The reaction [C4H9S]* + HfCp(OMe)3 → OMe* + [C4H9S]Hf(C5H5)(OMe)2 (HfCp(OMe)3 = (cyclopentadienyl)trimethoxohafnium) at a full inhibitor layer of butanethiol (bound by BuSH + OH* → C4H9S* + H2O; 3.3 per nm²) on amorphous HfO2 film surface with an areal OH density of 6.7/nm² (1.19 nm² periodic slab model) was studied in optB88-vdW//r2SCAN+rVV10 (remark: not checked against measurements; one patch of a glass that a learned potential made), where its overall reaction energy, separated reactants to separated products equals 0.14 eV.